Computed values

With PBEsol, we obtain for CoP2 in P2_1/c a mean atomic volume of 12.7 Å^3/atom.